Calculations on Rb3NbS4 in Pnma with r2SCAN+rVV10 yield an elastic constant (C44) of 8.5 GPa, an elastic constant (C55) of 8.7 GPa and an elastic constant (C66) of 8.9 GPa.
With r2SCAN meta-GGA, we obtain for sodium tetrafluoroaluminate in Cmcm an elastic constant (C11) of 218 GPa, an elastic constant (C12) of 38.2 GPa, an elastic constant (C13) of 48.2 GPa, an elastic constant (C22) of 106 GPa, an elastic constant (C23) of 33.8 GPa and an elastic constant (C33) of 136 GPa.
Calculations on Y2Pd3Au2 in C2/m with r2SCAN meta-GGA yield an elastic constant (C46) of -1.8 GPa.
Calculations on RhPt6Al in P4/mmm with r2SCAN meta-GGA yield an elastic constant (C11) of 322 GPa, an elastic constant (C12) of 219 GPa, an elastic constant (C13) of 208 GPa, an elastic constant (C33) of 338 GPa, an elastic constant (C44) of 95.3 GPa and an elastic constant (C66) of 105 GPa.
With r2SCAN meta-GGA, we obtain for CaGe2F6 in C2/c an elastic constant (C44) of 2.4 GPa, an elastic constant (C55) of 4.8 GPa, an elastic constant (C66) of 7.9 GPa, an elastic constant (C15) of 1.2 GPa, an elastic constant (C25) of -1.4 GPa and an elastic constant (C35) of 4.7 GPa.
With r2SCAN meta-GGA, we obtain for Mg2In3Sn2 in P-1 an elastic constant (C24) of -2.0 GPa, an elastic constant (C25) of 3.0 GPa, an elastic constant (C26) of 1.1 GPa, an elastic constant (C34) of 2.2 GPa, an elastic constant (C35) of -0.1 GPa and an elastic constant (C36) of 0.9 GPa.
With r2SCAN+rVV10, we obtain for CaAs in P-62m an elastic constant (C11) of 96.7 GPa, an elastic constant (C12) of 36.6 GPa, an elastic constant (C13) of 23.2 GPa, an elastic constant (C33) of 107 GPa and an elastic constant (C44) of 32.6 GPa.
With r2SCAN meta-GGA, we obtain for Sr2NiAgSn4 in Amm2 an elastic constant (C11) of 101 GPa, an elastic constant (C12) of 30.6 GPa, an elastic constant (C13) of 50.0 GPa, an elastic constant (C22) of 73.7 GPa, an elastic constant (C23) of 39.3 GPa and an elastic constant (C33) of 102 GPa.
Calculations on potassium barium phosphate in Pnma with r2SCAN meta-GGA yield an elastic constant (C11) of 88.6 GPa, an elastic constant (C12) of 43.1 GPa, an elastic constant (C13) of 44.6 GPa, an elastic constant (C22) of 108 GPa, an elastic constant (C23) of 38.4 GPa and an elastic constant (C33) of 102 GPa.
Calculations on Sr2Au2Al in C2/m with r2SCAN meta-GGA yield an elastic constant (C44) of 12.8 GPa, an elastic constant (C55) of 16.1 GPa, an elastic constant (C66) of 21.5 GPa, an elastic constant (C15) of -5.4 GPa, an elastic constant (C25) of 0.2 GPa and an elastic constant (C35) of -4.1 GPa.
With r2SCAN meta-GGA, we obtain for Zr4RhCu in Cmmm an elastic constant (C44) of 59.8 GPa, an elastic constant (C55) of 63.5 GPa and an elastic constant (C66) of 64.3 GPa.
With r2SCAN meta-GGA, we obtain for LiMoS2 in P-1 an elastic constant (C24) of -2.5 GPa, an elastic constant (C25) of -3.7 GPa, an elastic constant (C26) of -0.8 GPa, an elastic constant (C34) of -1.0 GPa, an elastic constant (C35) of 2.5 GPa and an elastic constant (C36) of 0.9 GPa.